Calculated properties

amorphous Al2O3 on amorphous InGaZn4O7, O vacancy (charge +2; 0.1 Å into the amorphous Al2O3 from the interface; nearest its centre are Al at 2.0 Å, Zn at 2.1 Å and O at 2.2 Å) in a stack by PBEsol on HSE06 geometries (remark: atoms' shifts narrowly missed their lab check; one small model of the interface; includes a wider rearrangement of the stack) -> initial-state Al 2p BE with the defect minus that without it, for one atom 2.0 Å from the defect center 0.85 eV, initial-state Zn 2p BE with the defect minus that without it, for one atom 2.1 Å from the defect center 1.41 eV, initial-state O 1s BE with the defect minus that without it, for one atom 2.2 Å from the defect center 0.94 eV, initial-state Zn 2p BE with the defect minus that without it, for one atom 2.2 Å from the defect center 0.90 eV, initial-state O 1s BE with the defect minus that without it, for one atom 2.4 Å from the defect center 0.31 eV, initial-state O 1s BE with the defect minus that without it, for one atom 2.5 Å from the defect center 1.44 eV
Al2O3 on Al0.25Ga0.75N(0001), O vacancy (charge 0; 3.6 Å into the amorphous Al2O3 from the interface at the Ga face (0001) of Al0.25Ga0.75N; nearest its centre are Al at 1.6 Å, Al at 1.7 Å and Al at 2.1 Å) in a stack by PBEsol on HSE06 geometries (remark: atoms' shifts narrowly missed their lab check; one small model of the interface; the glass has partly ordered) -> initial-state Al 2p BE with the defect minus that without it, for one atom 1.6 Å from the defect center -0.09 eV, initial-state Al 2p BE with the defect minus that without it, for one atom 1.7 Å from the defect center 0.18 eV, initial-state Al 2p BE with the defect minus that without it, for one atom 2.1 Å from the defect center 0.09 eV, initial-state O 1s BE with the defect minus that without it, for one atom 2.2 Å from the defect center 0.30 eV, defect-induced O 1s core-level binding energy shift (initial-state approximation, mean of 2 atoms at 2.6 Å from the defect centre) 0.07 eV, initial-state Al 2p BE with the defect minus that without it, for one atom 2.8 Å from the defect center -0.03 eV